Formula & Symmetry & Case & Theory & Remark & Result \\
\hline
fcc Au & - & molybdenum at a substitutional site, 1 of 27 replaced & DFT (r2SCAN) & - & density of states within about 0.4 eV of the Fermi level 0.294 states/eV per atom; spin polarisation near the Fermi level -9.49 %; net spin moment of the cell 3.746 μB; largest spin moment on one atom 2.611 μB \\
calcium chromium fluoride (CaCrF$_6$) & R$\bar{3}$, no. 148 & - & LC-ωPBE & doubtful & calculated widest gap near the Fermi level 9.124 eV \\
barium gold indium silicide (BaAuIn$_2$Si) & I4mm, no. 107 & - & PET-MAD-S 1.6 (machine-learned potential) & - & formation energy -0.57 eV/atom \\
GaZn$_2$NiIr$_2$Zr$_3$ & Cm, no. 8 & neutral gallium-on-iridium antisite, supercell size: 27 atoms & DFT (r2SCAN) & - & mean outward shift of the defect site's first shell of neighbours 0.038 Å; largest shift of a host atom 0.086 Å \\
intermetallic SrSn$_5$ & Immm, no. 71 & (010) surface plane, 6.9 Å thick & DFT (r2SCAN) & - & surface energy 0.60 J/m2 \\
TlCuHfSe3 & Cmcm & Zn substituting for Cu, 1 in 6 & hybrid DFT (HSE06) & - & calculated widest gap near the Fermi level 1.374 eV; calculated gap between filled and empty levels 0.000 eV \\
zirconium iridium arsenide (ZrIrAs) & P$\bar{6}$m2, no. 187 & (11$\bar{2}$0) surface plane, 10.8 Å thick & DFT-PBEsol & - & density of states within about 0.2 eV of the Fermi level 0.476 states/eV per atom \\
intermetallic Ca$_2$Zn$_2$Bi$_3$ & P$\bar{1}$, no. 2 & indium on the bismuth site (next to 1 Bi, 6 Ca and 1 Zn), 1 of 12 replaced & DFT (r2SCAN) & - & substitution energy 0.62 eV \\
Sn$_4$SeTe$_3$ & Cmmm, no. 65 & bromine on the selenium site, 1 of 4 replaced & DFT (r2SCAN) & - & substitution energy 0.23 eV \\
RbK3Na2As2 & P3m1 & (11-20) surface, 8.0 Å film & DFT (r2SCAN) & - & surface energy 0.35 J/m2 \\
intermetallic TaNb$_2$ & I4/mmm, no. 139 & - & DFT (r2SCAN) & - & calculated band gap 0.00 eV \\
AgCu2Zn3 & P4/mmm & (110) surface, 6.0 Å film & DFT (r2SCAN) & - & calculated band gap 0.00 eV \\
LaTaO4 & Cmc21 & Cu substituting for Ta, 1 in 4 & optB86b-vdW & doubtful: it includes the strain energy of another functional's geometry & substitution energy 11.57 eV \\
zirconium vanadium nitride (ZrVN$_2$) & P4/mmm, no. 123 & - & v2-sregTM & - & net magnetic moment 0.48 μB/atom \\
intermetallic Ru$_2$PtAg & R3m, no. 160 & - & DFT (r2SCAN) & - & lattice constant a 2.735 Å; lattice constant c 27.56 Å; density 14.10 g/cm³; mean distance to the nearest neighbour 2.635 Å; shortest distance between two atoms 2.536 Å \\
magnesium zirconium oxide (MgZrO$_3$) & R$\bar{3}$, no. 148 & (11$\bar{2}$0) surface plane, 8.0 Å thick & HISS & - & calculated smallest direct gap 5.943 eV \\